First-principles data

ordered Hf0.5Zr0.5O2 (Pc), complex formed by a C dopant on an O site and a Si dopant on a Hf site, polar orthorhombic phase, Hf and Zr in alternate (001) planes, charge -2, at a 4-fold site of O, C1 symmetry, local vibrational mode: the 3rd highest of 3
functional: DFT (r2SCAN)
remark: its lab check passed, but had no case like this; the structure may be metastable in r2SCAN; may lie within the host's longitudinal optical band
isotopic shift Δν in the harmonic approximation (³⁰Si relative to ²⁸Si at the Si atom of the defect): -4.9 1/cm
harmonic isotope shift ν(¹³C) − ν(¹²C) for substitution of the defect C atom: -3.7 1/cm

AsGa, complex formed by a C dopant on an As site and a Ga antisite on the As site, charge +1, Cs symmetry, local vibrational mode: the 3rd highest of 3, mainly a stretch of Ga-C
functional: DFT (r2SCAN)
remark: the structure may be metastable in r2SCAN; the ground state's spin is unsure
harmonic isotope shift ν(¹³C) − ν(¹²C) for substitution of the defect C atom: -19.9 1/cm

4H-CSi (P63mc), complex formed by a P dopant on a Si site and an O interstitial, 4H polytype, charge -1, Cs symmetry, local vibrational mode: the 4th highest of 5, mostly of atoms other than the defect's O and P, in a phonon gap
functional: DFT (r2SCAN)
remark: its lab check passed, but had no case like this
¹²C→¹³C isotope shift of the harmonic frequency for one C atom 1.88 Å from the defect's P: -12.6 1/cm

GaSb, complex formed by a Si dopant on a Sb site and a H interstitial, charge 0, C3v symmetry, local vibrational mode: the 3rd highest of 4, 2-fold degenerate
functional: DFT (r2SCAN)
isotopic shift Δν in the harmonic approximation (³⁰Si relative to ²⁸Si at the Si atom of the defect): -8.1 1/cm